Calculations on the reaction Ru(C2H5)Cp(CO)2* → Ru(cyclo[CCHCHCHCH])(C2H5)(CO)2* + H* on Ru(10-11) with harmonic transition-state theory on rev-vdW-DF2 (remark: this method missed its lab check on barriers) yield a base-10 logarithm of the forward reaction rate constant in s⁻¹ at 200 °C of 11.4, a base-10 logarithm of the forward reaction rate constant in s⁻¹ at 300 °C of 11.6, a base-10 logarithm of the forward reaction rate constant in s⁻¹ at 400 °C of 11.8 and a base-10 logarithm of the reactive sticking coefficient at 300 °C of 0.0. Calculations on Mo(CO)3(ads) → Mo(CO)2(ads) + CO(ads) on Mo(110) with harmonic transition-state theory on RPBE//rev-vdW-DF2 yield a base-10 logarithm of the forward reaction rate constant in s⁻¹ at 200 °C of 10.2, a base-10 logarithm of the forward reaction rate constant in s⁻¹ at 300 °C of 10.7, a base-10 logarithm of the forward reaction rate constant in s⁻¹ at 400 °C of 11.1 and a log10(k_rev/s⁻¹) at 300 °C, per site at unit coverages of 12.2.